Within r2SCAN+rVV10, the etch step (*Ge)2GeF2 + HCl(g) → (*Ge)GeClF2 + *GeH (HCl breaking the Ge-Ge back bond; once the site has reacted with 1 HF) on hydrogen-passivated Ge(100)-2×1 surface with one hydrogen atom on each dimer atom (simulation box with 1.28 nm² in-plane area) is found to have a product Ge-Cl bond length (new bond) of 2.15 Å and a product Ge-H bond length (new bond) of 1.55 Å.
Within r2SCAN+rVV10, the etch step (*Ge)2(*SiH)GeH + Cl2(g) → (*Ge)2GeHCl + *SiHCl (Cl2 breaking the Ge-Si dimer bond) on Si₀.₅Ge₀.₅(100)-(2×1), with one H on each dimer atom (periodic surface cell, 1.22 nm² in area) (remark: one random arrangement of the alloy) is found to have a Ge-Cl distance of the newly formed bond in the product of 2.18 Å and a Si-Cl distance of the newly formed bond in the product of 2.06 Å.